r2SCAN+rVV10 predicts that monoclinic Bi2O6C4 in C2/m has a ΔH_f of -0.9 eV/atom.
r2SCAN+rVV10 predicts that monoclinic Li3Br3Cl2O4 in C2 has a ΔH_f of -0.8 eV/atom.
r2SCAN+rVV10 predicts that tetragonal MnK2AsCl in P4/nmm has a ΔH_f of -1.3 eV/atom.
r2SCAN gives cubic AuBaH3 in Pm-3m a ΔH_f of -0.4 eV/atom.
r2SCAN gives rhombohedral LaFrO2 in R-3m a ΔH_f of -2.7 eV/atom.
HSE06+D3 predicts that monoclinic KCN4 in C2/m has a ΔH_f of -0.1 eV/atom.
r2SCAN+rVV10 gives monoclinic Ba3B2Se6 in C2/c a ΔH_f of -1.4 eV/atom.
optB86b-vdW predicts that trigonal SnLu2I2 in P-3m1 has a ΔH_f of -1.0 eV/atom.
r2SCAN predicts that ZnNi(CN)4 in I-4m2 has a ΔH_f of 0.2 eV/atom.
r2SCAN+rVV10 predicts that tetragonal TaSiAs in P4/nmm has a ΔH_f of -0.6 eV/atom.
r2SCAN+rVV10 gives NiRhBi6 in Pmc21 a ΔH_f of -0.1 eV/atom.
r2SCAN predicts that elpasolite ScNaRb2F6 has a ΔH_f of -3.6 eV/atom.
r2SCAN predicts that AuAl8 in Cmmm has a ΔH_f of -0.1 eV/atom.
r2SCAN gives rhombohedral LiNaTe2O6 in R3 a ΔH_f of -1.4 eV/atom.
r2SCAN gives hexagonal HfBaS3 in P63mc a ΔH_f of -2.1 eV/atom.
r2SCAN gives cubic SnRh2Mg in Fm-3m a ΔH_f of -0.7 eV/atom.
rev-vdW-DF2 predicts that trigonal SnIn3PS3 in P3m1 has a ΔH_f of -0.4 eV/atom.
r2SCAN gives trigonal BiLaHI2 in P-3m1 a ΔH_f of -1.2 eV/atom.
PBEsol predicts that hexagonal Mg3BaTe in P-6m2 has a ΔH_f of -0.4 eV/atom.
r2SCAN gives trigonal TaHS in P-3m1 a ΔH_f of -0.7 eV/atom.
r2SCAN predicts that monoclinic TaAcO4 in P21/c has a ΔH_f of -3.5 eV/atom.
r2SCAN gives K2LiCu2S3 in Amm2 a ΔH_f of -0.9 eV/atom.
r2SCAN predicts that rhombohedral Bi2NiSe in R-3m has a ΔH_f of -0.1 eV/atom.
r2SCAN gives trigonal CdKAs3O6 in P3c1 a ΔH_f of -1.4 eV/atom.